| Crystal | System | Method | Distance from central B to ligand H [angstrom] | Interatomic distance d(B-O) [angstrom] | Minimum H-B-H angle [deg] | max. bond angle H-B-H [deg] | Hydrogen–boron–oxygen angle [deg] |
|---|---|---|---|---|---|---|---|
| gaseous BH3(thf) | name: trihydrido(tetrahydrofuran)boron | ωB97X-D3(BJ) | 1.212 | 1.631 | 114 | 115 | 104 |